Calculated properties

Ba2Ag in P31m, neutral Ag vacancy (site 1 of 2), 27-atom cell by r²SCAN -> density of states within about 0.4 eV of the Fermi energy 1.086 states/eV per atom
SrLaAu3 in Cmcm by WC (remark: doubtful: it includes the strain energy of another functional's geometry) -> ΔHf -0.7 eV/atom
cobalt monosilicide (CoSi) in Pnma, (100)-oriented surface, 5.3 Å thick layer by rMS-RPBEl (remark: doubtful: it includes the strain energy of another functional's geometry) -> specific surface energy 2.7 J m-2
FeZn2Al4Ga2 in Amm2 by PET-OMat-S (machine-learned potential) -> V/N 15 Å³ per atom
SrRu2SiP in I4mm, (100)-oriented surface, 8.2 Å thick layer by optB86b-vdW (remark: doubtful: it includes the strain energy of another functional's geometry) -> specific surface energy 1.9 J m-2
Be17Ta2 in R-3m, neutral Ta vacancy, beryllium-rich, 38 atoms/cell by r²SCAN -> defect formation enthalpy ΔHf 1.8 eV
Ta3Ag in Pm-3n by BEEF-vdW (remark: doubtful: it includes the strain energy of another functional's geometry) -> ΔHf 0.3 eV/atom
BaIrRhSi2 in I-4m2, (100)-oriented surface, 6.1 Å thick layer by PBEsol -> E_vac − EF 3.6 eV